{"formula": "orthorhombic Cu1 Ni2 Sn1(100) surface", "sg": "Ama2", "case": "6.4 Å thick", "xc": "DFT-PBE", "density of electronic states g(E) within roughly 0.2 eV on either side of the Fermi level [states/eV per atom]": 0.667}
{"formula": "monoclinic Ag2 Pd1 Sn1", "sg": "P2_1/m", "xc": "DFT-PBEsol", "E_form [eV atom⁻¹]": -0.2}
{"formula": "tetragonal Br1 Cl1 Cs2 I4 Sn1", "sg": "I4mm", "xc": "DFT-PBEsol", "crystallographic density Dx [g cm⁻³]": 4.620, "average nearest-neighbor distance ⟨dNN⟩ [Å]": 2.999, "unit-cell edge length a [Å]": 8.052, "lattice constant c [Å]": 11.17, "average distance from Br to the nearest atom [Å]": 2.653, "average distance from Cl to the nearest atom [Å]": 2.478}
{"formula": "trigonal Nb1 S8 Sn2 Ti1", "sg": "P3m1", "case": "Bi on the Sn site (BiSn) (site 2 of 2), substitution level 1/6", "xc": "DFT (LDA)", "density of electronic states g(E) within roughly 0.4 eV on either side of the Fermi level [states/eV per atom]": 0.312}
{"formula": "C15 yttrium dialuminide", "case": "neutral vacancy on the Y sublattice (VY), Y-rich environment, 48 atoms per supercell", "xc": "MACE-MPA-0 (machine-learned potential)", "defect formation energy [eV]": 2.4}
{"formula": "orthorhombic La3 Sn7(100) surface", "sg": "Cmmm", "case": "6.8 Å thick", "xc": "DFT-r2SCAN", "E_vac − EF [eV]": 3.8}
{"formula": "monoclinic Hf1 O4 W1(001) surface", "sg": "P2_1/c", "case": "5.1 Å thick", "xc": "PET-OMat-S (machine-learned potential)", "surface energy σ [J/m^2]": 1.4}
{"formula": "monoclinic C1 Ge3 Si6(010) surface", "sg": "Cm", "case": "5.6 Å thick", "xc": "DFT-PBEsol", "E_vac − EF [eV]": 4.9}
{"formula": "zinc-blende cadmium(II) selenide", "sg": "F-43m", "case": "I on the Se site (ISe), substitution level 1/16", "xc": "DFT-PBEsol", "unit-cell edge length a [Å]": 6.146, "avg. dopant–NN distance (4 neighbors) [Å]": 2.999, "volumetric strain based on volume per atom [%]": 2.831}
{"formula": "rutile-type zirconium oxide(100) surface", "case": "9.7 Å thick", "xc": "DFT-r2SCAN", "average nearest-neighbor distance ⟨dNN⟩ [Å]": 2.015, "distance between the top and bottom atomic planes of the slab [Å]": 9.276, "closest atom–atom distance [Å]": 1.991}
{"formula": "rhombohedral ordered In0.5Al0.5P0.5As0.5(11-20) surface", "sg": "R3m", "case": "10.2 Å thick", "xc": "DFT-PBEsol", "electron affinity χ [eV]": 4.4}
{"formula": "orthorhombic Co1 Si4 Ti1(010) surface", "sg": "Amm2", "case": "3.5 Å thick", "xc": "MACE-MPA-0 (machine-learned potential)", "surface energy σ [J/m^2]": 1.3}
{"formula": "filled skutterudite LaFe4Sb12", "case": "neutral B interstitial defect (B_i), 34-atom simulation cell", "xc": "DFT-PBE", "largest displacement magnitude among host-lattice atoms [Å]": 0.455}
{"formula": "Br3 Cd1 Cl3 Ti1", "case": "two-dimensional crystal", "xc": "AM05", "calculated Eg [eV]": 1.7}
{"formula": "MnFeNi6", "sg": "Fm-3m", "case": "Ti substituting for Mn, 1 in 4", "xc": "MACE-MPA-0 (machine-learned potential)", "energy of substitution [eV]": -1.0}
{"formula": "monoclinic ordered Ga0.8Al0.2P0.8Sb0.2", "sg": "Cm", "xc": "PBE+D3(BJ)", "remark": "doubtful: it includes the strain energy of another functional's geometry", "E_form [eV atom⁻¹]": -0.4}
{"formula": "monoclinic Al1 As3 Ga1 In1(010) surface", "sg": "Cm", "case": "8.2 Å thick", "xc": "DFT-r2SCAN", "IP [eV]": 5.4}
{"formula": "monoclinic C1 Hf4 N3(010) surface", "sg": "C2/m", "case": "8.1 Å thick", "xc": "DFT-PBE", "average nearest-neighbor distance ⟨dNN⟩ [Å]": 2.181, "distance between the top and bottom atomic planes of the slab [Å]": 6.479, "closest atom–atom distance [Å]": 2.121}
{"formula": "rhombohedral caesium hexafluoroarsenate (CsAsF6)", "sg": "R-3", "case": "(11-20) facet, 3.7 Å thick", "xc": "DFT (LDA)", "electron affinity χ [eV]": 3.6}
{"formula": "rhombohedral Ge1 Sb2 Se4", "sg": "R3m", "xc": "DFT-r2SCAN", "remark": "doubtful: it includes the strain energy of another functional's geometry", "E_form [eV atom⁻¹]": -0.2}
{"formula": "Si3Ge2C3", "sg": "Fmm2", "case": "(110) surface, 9.5 Å film", "xc": "DFT-PBE", "remark": "doubtful: it includes the strain energy of another functional's geometry", "surface energy σ [J/m^2]": 1.5}
{"formula": "CoCu2", "sg": "I4/mmm", "case": "(001) surface, 5.5 Å film", "xc": "DFT (LDA)", "total magnetic moment per atom [μB per atom]": 0.5}
{"formula": "trigonal ordered Cd0.5Zn0.5Se0.5Te0.5(11-20) surface", "sg": "P3m1", "case": "4.3 Å thick", "xc": "DFT-PBEsol", "electron affinity χ [eV]": 3.4}
{"formula": "orthorhombic ordered Hf0.75Zr0.25O2", "sg": "Amm2", "case": "neutral vacancy on the O sublattice (VO) (site 4 of 6), 24-atom simulation cell", "xc": "DFT-PBEsol", "largest displacement magnitude among host-lattice atoms [Å]": 0.075}
{"formula": "hexagonal ordered Ta0.5Nb0.5C", "sg": "P-6m2", "case": "neutral Ta on the Nb site (TaNb), pure-element reservoirs, 32-atom supercell", "xc": "DFT-PBE", "remark": "doubtful: it includes the strain energy of another functional's geometry", "defect formation energy [eV]": -0.1}
{"formula": "In3PAs2", "sg": "P3m1", "case": "(11-20) surface, 8.6 Å film", "xc": "DFT (LDA)", "electron affinity χ [eV]": 4.4}
{"formula": "tetragonal strontium hafnium oxide", "sg": "I4/mcm", "xc": "HSE06@PBE", "calculated widest DOS gap near the Fermi level EF [eV]": 5.835, "calculated energy gap between occupied and unoccupied states [eV]": 5.835, "lab value": "SrHfO3 (cubic perovskite, Pm-3m): band gap 6.1 eV"}
{"formula": "In4AsN3", "sg": "P-43m", "xc": "DFT-PBEsol", "bulk elastic modulus [GPa]": 104}
{"formula": "hexagonal Cs1 Lu1 S2(11-20) surface", "sg": "P6_3/mmc", "case": "7.9 Å thick", "xc": "DFT-PBEsol", "IP [eV]": 4.2}
{"formula": "rhombohedral ordered In0.4Ga0.4Al0.2P", "sg": "R3m", "xc": "HSEsol", "calculated minimum direct band gap [eV]": 1.573}
{"formula": "VFeN2", "sg": "P-4m2", "case": "W substituting for V, 1 in 8", "xc": "DFT-PBEsol", "energy of substitution [eV]": 1.7}
{"formula": "cubic ordered Cd0.5Zn0.5In2O4", "sg": "F-43m", "case": "N on the O site (NO) (next to 3 In and 1 Zn), 12.5% N substitution", "xc": "DFT-PBEsol", "net spin magnetisation per cell [Bohr magnetons]": 1, "largest on-site spin moment [Bohr magnetons]": 0.433}